Calculated properties

| formula | symmetry | case | functional | calculated band gap Eg [eV] |
|---|---|---|---|---|
| La2CoMnO6 | P21/c | (010) surface, 8.1 Å film | DFT (PBEsol) | 0.00 |
| Zr₂Ni₇ | C2/m | - | hybrid DFT (HSE06) | 0.00 |